First-principles data

| Compound | Case | Method | Remark | ¹¹⁵In quadrupole coupling C_Q (eQV_zz/h) [MHz] |
|---|---|---|---|---|
| amorphous In-Zn oxide (In:Zn = 5:1) | In atom (bonded to 6 O at 2.09 to 2.40 Å), defect-free, quenched sample 5 | HSE06 on r²SCAN geometries | such values missed their lab check, which had only other elements; a learned potential made the glass | -224 |